As measured, HfO2 (phase not stated) has a smallest direct gap of 5.9 eV. HSE06@PBE predicts that HfO₂ (space group Pbca, orthorhombic) has a calculated minimum direct band gap of 5.875 eV.